Computed values

r2SCAN shifted to the HSE06 gap predicts that rhombohedral ScDy3Li4S8 (space group No. 166) has a real part of the refractive index at 589 nm with the electric field perpendicular to c of 2.54 and a refractive index n_c at 589 nm of 2.40.
r2SCAN predicts that orthorhombic Ga8Ag2Cu (space group No. 71) has a DOS(E_F) of 0.30 per eV per atom.
r2SCAN gives Pd3Bi (space group Pmma) a CIELAB lightness L* of 82, an a* of 0.00, a color parameter b* of 5 and a CIELAB chroma C* of 5.
r2SCAN predicts that orthorhombic Pt8Sr2P (space group No. 38) has a Pt–P nearest-neighbor distance of 2.22 Å, a shortest Pt–Pt bond length of 2.67 Å and a Sr–Pt nearest-neighbor distance of 3.06 Å.
r2SCAN gives tetragonal In4Rh3Ru (space group No. 123) a Ru 4d projected DOS at the Fermi level (states/eV per Ru atom) of 0.55, a Rh 4d projected DOS at the Fermi level (states/eV per Rh atom) of 0.34, an In 5s projected DOS at the Fermi level (states/eV per In atom) of 0.008 and an In 5p projected DOS at the Fermi level (states/eV per In atom) of 0.11.
r2SCAN gives YTiFe11C (space group Imm2) a cell volume per atom of 12.8 Å3/atom.
r2SCAN predicts that Ba3TmRu2O9 (space group P63/mmc) has a Bader volume averaged over Ba sites of 22.5 Å3, a Bader volume averaged over Tm sites of 11.6 Å3, a Bader volume averaged over Ru sites of 9.9 Å3 and a Bader volume averaged over O sites of 12.9 Å3.
r2SCAN+rVV10 predicts that rhombohedral C3H18N3Na3O9S3 (space group No. 148) has an elastic shear modulus of 7.5 GPa, a modulus of elasticity in tension of 20.4 GPa, a Poisson's ratio (μ) of 0.36, a crystal density of 1.63 g cm⁻³, a bulk modulus B of 24.8 GPa and an A_U of 2.7.
r2SCAN predicts that tetragonal Ga4PtRh3Y2 (space group No. 115) has an electron occupation of the 4s subshell per gallium atom of 1.1, a barycentre of the filled part of the Ga 4s band referenced to the Fermi energy of -7.17 eV, an electron occupation of the 4p subshell per gallium atom of 2.2 and a barycentre of the filled part of the Ga 4p band referenced to the Fermi energy of -3.35 eV.
r2SCAN+rVV10 gives triclinic LiCl2 (space group No. 2) a conduction-band density-of-states effective mass of 4.4 mₑ, an effective conduction band density of states (300 K) of 2.3e+20 cm⁻³, an energy offset of the second conduction band from the first of 4.71 eV, a m_h* of 2.0 mₑ, a hole density-of-states effective mass of 5.1 mₑ and an effective DOS N_v (T = 300 K) of 2.9e+20 cm⁻³.
r2SCAN shifted to the HSE06 gap predicts that orthorhombic AlNa2F5 (space group No. 63) has a long-wavelength limit of the optical refractive index n_∞ of 1.30, an optical dielectric constant of 1.69, a RI at 589 nm of 1.30, a Δn (long-wavelength limit) of 0.001, a Δn(589 nm) of 0.001 and a ν_d of 120.
r2SCAN predicts that tetragonal GaRh4La2Ge3 (space group No. 115) has a CIELAB lightness L* of 74, an a* of 1, a color parameter b* of 1 and a CIELAB chroma C* of 2.
r2SCAN predicts that Cs2LaMg3F12 (space group R-3m) has a J_s of 0.040 T and an electron spin polarisation at ε_F of -100 %.
r2SCAN predicts that Ta4Ru5Ge (space group P4/mmm) has an electron occupation of the 4p subshell per germanium atom of 2.7 and a barycentre of the filled part of the Ge 4p band referenced to the Fermi energy of -5.10 eV.
r2SCAN gives monoclinic Au6CuPt2 (space group No. 12) a plasma frequency of 6.30 eV, a root mean square (RMS) electron velocity on the Fermi surface of 8.44 ×10⁵ m/s, a ρ_0λ product of 11.1 ×10⁻¹⁶ Ω m², a lowest free-carrier plasma energy of 6.08 eV, a maximum plasma energy ħω_p of 6.62 eV and a ρ × λ (best axis) of 10.4 ×10⁻¹⁶ Ω m².
HSE06 gives triclinic NiAgLi2F6 (space group No. 1) a highest Ni on-site moment magnitude within atom-centered spheres of 1.74 Bohr magnetons and a highest Ag on-site moment magnitude within atom-centered spheres of 0.62 Bohr magnetons.
r2SCAN+rVV10 predicts that rhombohedral ZrHTeBr (space group No. 160) has a Zr–H nearest-neighbor distance of 2.12 Å, a H–Br nearest-neighbor distance of 2.83 Å and a Zr–Te nearest-neighbor distance of 2.89 Å.
HSE06 predicts that rhombohedral PuNa6O6 (space group No. 148) has a calculated energy gap of 2.70 eV.
r2SCAN gives Cs2CuAuF8 (space group Immm) a r2SCAN-calculated gap in the absence of spin-orbit effects of 1.76 eV.
r2SCAN+U gives Sr4Ta3VO12 (space group Im-3m) a Ta NQCC (absolute value) of 1814 MHz, a highest nuclear quadrupole resonance frequency of tantalum of 389 MHz and a principal EFG component V_zz at the V site of 0.00 ×10²¹ V/m².
r2SCAN gives Pd2ZrSi (space group Cmcm) an E_f of -0.87 eV atom⁻¹.
r2SCAN gives monoclinic SnIn6Ag2 (space group No. 12) an abs. cross section per particle volume (small sphere in water, 400–700 nm) of 9.1 μm²/μm³ and an abs. cross section per particle volume (small sphere in water, 700–1350 nm) of 1.9 μm²/μm³.
r2SCAN predicts that tetragonal Pd2NiMn (space group No. 139) has a Mn–Pd nearest-neighbor distance of 2.65 Å and a Ni–Pd nearest-neighbor distance of 2.65 Å.
r2SCAN+rVV10 predicts that hexagonal RhY6Te2 (space group No. 189) has a density of states at the Fermi level with spin-orbit coupling of 0.77 per eV per atom.
r2SCAN predicts that orthorhombic K2BrClF8 (space group No. 71) has a conduction-band density-of-states effective mass of 4.4 mₑ, an effective conduction band density of states (300 K) of 2.3e+20 cm⁻³, an energy offset of the second conduction band from the first of 0.02 eV, a m_h* of 4.6 mₑ, a hole density-of-states effective mass of 5.3 mₑ and an effective DOS N_v (T = 300 K) of 3.1e+20 cm⁻³.
r2SCAN gives triclinic AlZn4Cu7 (space group No. 2) an elastic shear modulus of 43.0 GPa, a modulus of elasticity in tension of 117 GPa, a Poisson's ratio (μ) of 0.36, a crystal density of 8.23 g cm⁻³, a bulk modulus B of 138 GPa and an A_U of 2.5.
r2SCAN + SOC gives monoclinic Nb2Ba2O7 (space group No. 12) a valence-band spin splitting Δ_v of 0.00 meV, a VB spin-splitting coefficient α of 0.00 eV Å, a conduction-band spin splitting of 0.00 meV and a conduction band spin splitting parameter α_c of 0.00 eV Å.
HSE06 predicts that monoclinic LaS2Br2 (space group No. 12) has a calculated energy gap of 2.40 eV.
r2SCAN predicts that orthorhombic Cu5CaP2 (space group No. 71) has an electron occupation of the 3d subshell per copper atom of 9.7, a barycentre of the filled part of the Cu 3d band referenced to the Fermi energy of -3.43 eV, an electron occupation of the 3p subshell per phosphorus atom of 4.4 and a barycentre of the filled part of the P 3p band referenced to the Fermi energy of -4.45 eV.
r2SCAN predicts that monoclinic PdTeO4 (space group No. 14) has an average net Bader charge per Pd atom of 1.21 e, an average net Bader charge per Te atom of 3.32 e and an average net Bader charge per O atom of -1.13 e.
r2SCAN predicts that cubic SnNi4Ca (space group No. 216) has a shortest Ni–Ni bond length of 2.44 Å, a Ca–Ni nearest-neighbor distance of 2.89 Å and a Ni–Sn nearest-neighbor distance of 2.89 Å.
r2SCAN+rVV10 shifted to the HSE06 gap predicts that Ag4GeTe3 (space group Cc) has a calculated absorption onset energy minus bandgap of 0.11 eV, a direct optical absorption onset E_onset at 10 μm⁻¹ of 0.87 eV, a 589 nm absorption coefficient due to k-conserving transitions of 46 per μm and a maximum theoretical PV efficiency for a 0.5-micrometer-thick absorber (direct absorption only) of 17.5 %.